Simulation summary

Task: estimate the PET-OMat-S (machine-learned potential) result for C<sub>3</sub>Ge<sub>2</sub>Si (Cm).
Answer: average volume per atom 13.8 Å³ per atom

Task: estimate the PBE+rVV10L result for Sn3GeO8 (C2/m).
Answer: average volume per atom 11.7 Å³ per atom